AcMo(PO4)2 (P-3) | r2SCAN+U | minimum P–O interatomic distance 1.54 Å | minimum Mo–O interatomic distance 2.11 Å | minimum Ac–O interatomic distance 2.75 Å